First-principles data

Crystal; Space group; experiment; Functional; Calculated band gap [eV]
Li2SnS3; C2/m; Li2SnS3 (monoclinic, C2/c): band gap = 2.38 eV; HSEsol; 2.4
Li8Fe3N6; Cc; -; r²SCAN; 0.0
CdFe2O4; R3m; CdFe2O4 (Fd-3m): band gap = 2.3 eV (n-type); r²SCAN; 0.8
BaBeGe2Te6; P1; -; HSE06; 1.4
Cs2TiS4; C2221; -; HSE06; 2.0
NiFeF6; P21/c; -; r2SCAN+U; 1.6
elpasolite K2LiScF6; -; -; HSE06; 9.5
FeSnF5; P-1; -; PBE; 1.0
InTi2Cl6; C2/m; -; r2SCAN+U+rVV10; 0.6
BaHgPb; P-6m2; -; r²SCAN; 0.0
Na4NH2(NH2); Cm; -; HSE06; 2.2
WIBr2; Cmcm; -; r2SCAN+U+rVV10; 2.8